DFT results

ScCo$_2$CSi (space group Fmm2, orthorhombic) | BLYP | density of states within about 0.4 eV of the Fermi level: 0.615 states/eV per atom